Computed values

Pt10In2CS (Pmmm), under 6 GPa by PBE => distance from In to its farthest first-shell neighbor 2.933 Å, volumetric change -2.867 %